Task: estimate the GGA-PBE result for C2 Nb1 Si1 (space group P63mc, no. 186) (remark: doubtful: it includes the strain energy of another functional's geometry).
Answer: formation energy from the elements 0.1 eV per atom

Task: estimate the DFT-LDA result for Ge2 Nb1 Si2 Ti3 (space group Pmmm, no. 47).
Answer: formation energy from the elements -0.5 eV per atom

Task: estimate the GGA-PBE result for Cd1 N2 Ti1 (space group R-3m, no. 166) (remark: doubtful: it includes the strain energy of another functional's geometry).
Answer: formation energy from the elements -0.5 eV per atom

Task: estimate the GGA-PBEsol result for Mo1 O5 V1 (space group Amm2, no. 38) (remark: doubtful: it includes the strain energy of another functional's geometry).
Answer: formation energy from the elements -2.1 eV per atom